Q: What does HSE06 give for NbNi4 (I4/m) (remark: without LO-TO splitting)?
A: The highest zone-center phonon is 240 cm⁻¹.

Task: estimate the PBEsol result for ScCu4Zn (F-43m).
Answer: lowest optical phonon at the zone centre (negative if imaginary) 95.47 cm⁻¹